First-principles data

compound, symmetry, case, theory, remark, result
amorphous In-Ga-Zn-O (In:Ga:Zn = 5:1:6), -, "O atom (bonded to 1 In, 1 Ga and 1 Zn; 3.51 Å from the defect) at an O vacancy holding one H (charge +1; as H on metal; the missing O was bonded to 1 In, 1 Ga and 1 Zn; nearest metals Ga at 1.8 Å, In at 2.0 Å, Zn at 2.8 Å, In at 3.4 Å and Zn at 3.7 Å)", DFT (r2SCAN), such values missed their lab check; a learned potential made the glass, ¹⁷O C_Q 4.19 MHz; asymmetry parameter η of the electric field gradient tensor 0.54
elementary reaction TiI4* → TiI3* + I* on the Si-terminated (111) surface of C54-phase TiSi2 at a preadsorbed Ti coverage of 17.6 nm⁻², -, cell cross-section 1.36 nm^2, harmonic transition-state theory on rev-vdW-DF2, "this method missed its lab check on clean surfaces' barriers; an adsorbed state may be short-lived; it may split as it lands; may be too fast, as any rise to the separated fragments isn't counted", log10(k_f/s⁻¹) at 200 °C 11.0; log10(k_f/s⁻¹) at 300 °C 11.3; log10(k_f/s⁻¹) at 400 °C 11.5
a shorted capacitor of polar (Pca21) Hf0.5Zr0.5O2 (001) between Mo(110) electrodes, -, "8 cation planes thick, ordered alloy, bcc Mo strained to fit the film, abrupt single-domain model, polarization counted from cubic fluorite, with 1/2 N added for each outermost cation at its top interface, polarized away from the top interface", r²SCAN+rVV10, not checked against measurements, normal component of the electric field within the film (negative if directed against the polarisation) 0.0 MV/cm
CuAl2, I4/mcm, "He migration by the interstitial mechanism, in the fastest direction, along [001], under 1 bar of He, as if the solution stayed dilute and no compound formed", RPBE + harmonic transition-state theory on rescaled r²SCAN geometries and vibrations, not checked against measurements, log₁₀ of the permeability Φ (atoms m⁻¹ s⁻¹) at 100 °C -21.2; log₁₀ of the permeability Φ (atoms m⁻¹ s⁻¹) at 400 °C -4.5; log₁₀ of the permeability Φ (atoms m⁻¹ s⁻¹) at 800 °C 3.2
gas-phase ion-pair formation e⁻ + GaMe2(NMe2) → GaMe2⁺ + NMe2⁻ + e⁻, -, -, CCSD(T)//ωB97X-D3(BJ), not checked against measurements, 0 K thermochemical threshold energy 9.01 eV
F_O in amorphous In-Ga oxide (In:Ga = 1:2), -, "at an O site originally bonded to Ga at 1.79 Å, Ga at 1.83 Å", hybrid DFT (HSE06), a learned potential made the glass; not checked against measurements; one site in one model, "energy of the oxygen vacancy filling reaction with half a molecule of F2 (defect charge 0 unfilled and +1 filled, Fermi level at the conduction band minimum, negative if favoured) -3.33 eV; energy of the oxygen vacancy filling reaction with half a molecule of F2 (defect charge +2 unfilled and +1 filled, Fermi level at the conduction band minimum, negative if favoured) -5.77 eV"
amorphous SiO2 with 4.1 OH/nm², -, "band of the bend of OH bonded to Si (mixed with the Si-O stretch of OH bonded to Si; motion of the slab's own bonds; one mode per cell) at the reacting site after the step O-H* + Si(nPr)Cl3 → O-Si(nPr)Cl2* + HCl, supercell cross-section 1.5 nm²", r²SCAN+rVV10, "one small patch, and a learned potential made the glass; the product may have lower forms", contribution of the assigned motion to the band 42 %
one Bi atom on free-standing monolayer 1T-ZrS2 with one S vacancy in the upper face, -, where it lands from above, r²SCAN+rVV10, this method missed its lab check, out-of-plane position relative to the sheet center plane 2.16 angstrom